Calculated properties

PBE0@PBE predicts that Zn3S2Se (space group Imm2) (-3% biaxial strain in the (010) plane) has a computed smallest direct gap of 3.615 eV.

hybrid DFT (HSE06) gives Ge2Sc2Se5 (space group P-3m1) a computed smallest direct gap of 1.197 eV.